At the r²SCAN+rVV10 level, initially clean amorphous InGaZnO4 with 1.7 O atoms per nm² replaced by S (surface unit cell of 1.16 nm²) (remark: from a provisional projection; one patch of a glass that a learned potential made) shows a mean ICOHP per S–Ga bond, added S with 2 Ga neighbours of -6.35 eV and a mean S-Ga bond order (ICOBI) for added S bonded to 2 Ga of 0.97.
At the r²SCAN+rVV10 level, a rearranged form of bare β-Ga2O3(010), after replacing 2.9 O per nm² by S (surface unit cell of 1.37 nm²) (remark: from a provisional projection) shows a mean ICOHP per S–Ga bond, added S with 2 Ga neighbours of -6.47 eV and a mean S-Ga bond order (ICOBI) for added S bonded to 2 Ga of 0.96.